First-principles data

PBEsol gives WTaCo6 (P-6m2) (remark: doubtful) a volume of 11 Å³/atom.

PBE predicts that V$_3$Os$_3$GeSi$_2$ (Ima2) has a magnetic moment of 0.2 μB/atom.

r²SCAN predicts that zinc-blende ZnO has a bulk modulus of 153 GPa. Measurements on ZnO (wurtzite, P63mc) find a bulk modulus of 139 GPa.

PBEsol predicts that nitratine (NaNO3) (R-3c) has a density of 2.275 g/cm³, a mean distance to the nearest neighbour of 1.488 Å, a lattice constant a of 5.113 Å and a mean distance from the Na site to its 6 nearest neighbours of 2.395 Å. As measured, NaNO3 (R-3c) has a density of 2.26 g/cm³ (trigonal, single crystal) and a = 5.07, c = 16.81 Å (calcite type, single crystal, Laue X-ray diffraction).